DFT results

Mg3Ge2 (P43212) by r²SCAN -> ΔH<sub>f</sub> -0.1 eV/atom
C6H4CuN4O2 (P212121) by r2SCAN+rVV10 -> ΔH<sub>f</sub> -0.1 eV/atom
strontium platinum indium germanide (Sr<sub>3</sub>PtIn<sub>3</sub>Ge<sub>2</sub>) (P-62m, hexagonal) by r²SCAN -> ΔH<sub>f</sub> -0.7 eV/atom
BaAuF (Cmcm) by r2SCAN+rVV10 -> ΔH<sub>f</sub> -2.4 eV/atom
intermetallic La<sub>4</sub>Ru<sub>2</sub>Ag (Cc, monoclinic) by r²SCAN -> ΔH<sub>f</sub> -0.3 eV/atom
Sc2CBr2 (R-3m) by r2SCAN+rVV10 -> ΔH<sub>f</sub> -1.5 eV/atom
MgIn (P4/mmm) by r²SCAN -> ΔH<sub>f</sub> -0.1 eV/atom
intermetallic Ba<sub>3</sub>Ni<sub>2</sub>Sn<sub>7</sub> (Cmmm, orthorhombic) by r²SCAN -> ΔH<sub>f</sub> -0.5 eV/atom
CuSb<sub>2</sub>F<sub>12</sub> (P-1, triclinic) by r2SCAN+U+rVV10 -> ΔH<sub>f</sub> -2.4 eV/atom
intermetallic Sr<sub>3</sub>Ni<sub>3</sub>Cu (Cmcm, orthorhombic) by r²SCAN -> ΔH<sub>f</sub> 0.1 eV/atom
Al<sub>5</sub>P<sub>3</sub>S<sub>3</sub> (Pmm2, orthorhombic) by r²SCAN -> ΔH<sub>f</sub> -1.0 eV/atom
RbV3Sb5 (P6/mmm) by r2SCAN+rVV10 -> ΔH<sub>f</sub> -0.3 eV/atom
intermetallic RhPtZnAl (P4mm, tetragonal) by r²SCAN -> ΔH<sub>f</sub> -0.9 eV/atom
C12H21BrO3 (P-1) by r2SCAN+rVV10 -> ΔH<sub>f</sub> -0.3 eV/atom
potassium sodium thallium iodide (K<sub>3</sub>NaTl<sub>2</sub>I<sub>6</sub>) (C2/m, monoclinic) by r2SCAN+rVV10 -> ΔH<sub>f</sub> -1.3 eV/atom
K2Zn3SiAs4 (C222) by r²SCAN -> ΔH<sub>f</sub> -0.4 eV/atom
CaPmCuSe3 (P21/m) by r2SCAN+rVV10 -> ΔH<sub>f</sub> -1.7 eV/atom
lithium barium lutetium oxide (LiBaLuO<sub>3</sub>) (Cmcm, orthorhombic) by r²SCAN -> ΔH<sub>f</sub> -3.1 eV/atom
bismuth vanadium oxide (BiVO<sub>3</sub>) (P2<sub>1</sub>/c, monoclinic) by r2SCAN+U -> ΔH<sub>f</sub> -1.9 eV/atom
strontium gold silicide (SrAu<sub>2</sub>Si<sub>2</sub>) (I4/mmm, tetragonal) by r²SCAN -> ΔH<sub>f</sub> -0.5 eV/atom
Na2CuPdBr6 (P21/c) by r2SCAN+U+rVV10 -> ΔH<sub>f</sub> -0.9 eV/atom
Sc2MgZrRh4 (R-3m) by r²SCAN -> ΔH<sub>f</sub> -0.9 eV/atom
Cs<sub>3</sub>ICl<sub>2</sub> (P-3m1, trigonal) by r2SCAN+rVV10 -> ΔH<sub>f</sub> -2.1 eV/atom
intermetallic ScZrPdIn (P4mm, tetragonal) by r²SCAN -> ΔH<sub>f</sub> -0.6 eV/atom
potassium calcium vanadium oxide (KCaVO<sub>4</sub>) (Cmcm, orthorhombic) by r²SCAN -> ΔH<sub>f</sub> -2.8 eV/atom
cesium copper phosphide (Cs<sub>2</sub>CuP) (Cmcm, orthorhombic) by r2SCAN+rVV10 -> ΔH<sub>f</sub> -0.4 eV/atom
lithium manganese arsenide (LiMnAs) (P4/nmm, tetragonal) by r²SCAN -> ΔH<sub>f</sub> -0.7 eV/atom
intermetallic ScRhGaAl<sub>4</sub> (P4/mmm, tetragonal) by r²SCAN -> ΔH<sub>f</sub> -0.7 eV/atom
strontium yttrium silver selenide (SrYAgSe<sub>3</sub>) (Cmcm, orthorhombic) by r2SCAN+rVV10 -> ΔH<sub>f</sub> -1.8 eV/atom
mercury zinc selenide (HgZnSe<sub>2</sub>) (Pnma, orthorhombic) by r2SCAN+rVV10 -> ΔH<sub>f</sub> -0.4 eV/atom
intermetallic Fe<sub>2</sub>Ru<sub>2</sub>Ir<sub>5</sub> (C2/m, monoclinic) by r²SCAN -> ΔH<sub>f</sub> 0.0 eV/atom
(B<sub>2</sub>H<sub>4</sub>Br<sub>2</sub>)(H<sub>2</sub>) (P-1, triclinic) by r2SCAN+rVV10 -> ΔH<sub>f</sub> -0.2 eV/atom